DFT results

Compound & Space group & System & Theory & Remark & Result \\
\hline
FeRu$_3$Al$_{12}$ & Amm2 & - & HSE06 & - & average nearest-neighbor distance around Ru (CN = 9) 2.525 Å \\
K$_2$NaI$_3$ & Immm & - & PBEsol & without LO-TO splitting & highest-frequency Γ mode without LO–TO splitting 128 1/cm \\
K$_2$AuAgO$_4$ & Pm & Cu-for-Ag substitution (Cu$_{Ag}$), 1/4 substitution & r2SCAN & - & ΔE$_{sub}$ -1.40 eV \\
Ge4Si & C2/m & (100) surface, 11.5 Å film, hydrogen-capped & vdW-DF & - & IP 4.72 eV \\
α-potassium lutetium tungstate & - & neutral vacant Lu site (Va$_{Lu}$), pure-element reservoirs, 48-atom supercell & PBEsol & - & defect formation enthalpy ΔH$_f$ 14.76 eV \\
RhNiZn2 & P4/mmm & neutral Zn vacancy, 32-atom cell, from the pure elements & MACE-MPA-0 (machine-learned potential) & - & defect formation enthalpy ΔH$_f$ 2.33 eV \\
VFe$_4$Ga$_3$ & I4/mmm & neutral vacant Ga site (Va$_{Ga}$) (site 2 of 2), 32-atom supercell & v2-sregTM & - & electronic density of states near the Fermi level (within about 0.4 eV) 0.691 states/eV per atom; spin polarisation of the electronic states near the Fermi level -22.27 %; net spin magnetic moment per cell 9.503 μ_B; largest atomic spin magnetic moment 1.887 μ_B \\
Ta$_3$W$_3$Mo$_2$ & Immm & - & HSE06 & - & electronic density of states near the Fermi level (within about 0.2 eV) 0.435 states/eV per atom \\
La$_3$Ga$_2$Ge$_4$ & C2/m & - & PET-MAD-S 1.6 (machine-learned potential) & - & softest optical mode frequency at q = 0 (negative if unstable) 43.87 1/cm \\
Nb$_6$PtGe & Pm$\bar{3}$ & neutral Nb-on-Ge antisite defect (Nb$_{Ge}$), pure-element reservoirs, 32-atom supercell & SOGGA11 & doubtful: it includes the strain energy of another functional's geometry & defect formation enthalpy ΔH$_f$ 0.67 eV \\
Cd$_3$ZnS$_2$Te$_2$ & Pm & neutral vacant Zn site (Va$_{Zn}$), 32-atom supercell & r2SCAN & - & largest displacement magnitude among host-lattice atoms 0.257 Å \\
inverse trirutile WV$_2$O$_6$ & - & (001) surface plane, t$_{film}$ = 17.2 Å & PBEsol & - & electronic density of states near the Fermi level (within about 0.2 eV) 0.551 states/eV per atom; largest atomic spin magnetic moment 1.324 μ_B \\
Sc3BiTe2 & I4/mmm & - & PBEsol & - & electronic density of states near the Fermi level (within about 0.2 eV) 0.612 states/eV per atom; Hill shear modulus 34.05 GPa; Young's modulus E in the Hill approximation 87.59 GPa; C$_{11}$ 110.4 GPa; C$_{12}$ 73.53 GPa; C$_{13}$ 20.05 GPa \\
Ba$_3$TaTi$_2$O$_9$ & P$\bar{3}$m1 & - & r2SCAN & - & atomic volume 13.1 Å3/atom \\
Zr3MnIn6 & Pm & - & PBEsol & - & atomic volume 20.8 Å3/atom \\
In$_2$GeO & Fdd2 & - & PBEsol & doubtful: the average over energy may be far from the value at the Fermi level itself, and can even change the other way & electronic density of states near the Fermi level (within about 0.4 eV) 0.149 states/eV per atom \\
CsRbAg$_2$S$_6$ & C2 & - & LDA & doubtful: it includes the strain energy of another functional's geometry & alloy formation enthalpy from the C2/c parent compounds CsAgS$_3$ and RbAgS$_3$ 3.467 meV atom⁻¹ \\
Ca2AuBi & Fm-3m & (110) surface, 10.6 Å film & LAK & doubtful: it includes the strain energy of another functional's geometry & E$_{surf}$ 0.45 J/m2 \\
uranyl fluoride & R$\bar{3}$m & two-dimensional structure, 4 ML & rVV10+SOC & - & computed band gap E$_g$ 1.71 eV \\
TiPd$_8$ & I4/mmm & (001) surface plane, t$_{film}$ = 3.9 Å & MS-PBEl & - & workfunction 4.72 eV \\
RhPtNiAl$_3$ & P4mm & Ga-for-Al substitution (Ga$_{Al}$) (next to 6 Al, 4 Pt and 4 Rh), 1/12 substitution & r2SCAN & - & electronic density of states near the Fermi level (within about 0.4 eV) 0.364 states/eV per atom \\
HfRh$_2$Al$_5$ & I4/mmm & - & r2SCAN+SOC & - & computed band gap E$_g$ 0.00 eV \\
Sc4PdCu2Ga & R-3m & neutral Cu-on-Pd antisite, 32-atom cell & r2SCAN & - & electronic density of states near the Fermi level (within about 0.4 eV) 0.668 states/eV per atom \\
Cu$_2$AlTeSe$_2$ & Cm & N-for-Te substitution (N$_{Te}$), 1/6 substitution & r2SCAN & - & ΔE$_{sub}$ 1.19 eV \\